Simulation summary

- InAlO3 (Cmc21): SevenNet-l3i5+D3(BJ) (machine-learned potential) softest optical mode frequency at q = 0 (negative if unstable) 74.02 1/cm
- Ga₂AlP₂As (#164), at 6 GPa: MACE-MPA-0 (machine-learned potential) softest optical mode frequency at q = 0 (negative if unstable) 104.5 1/cm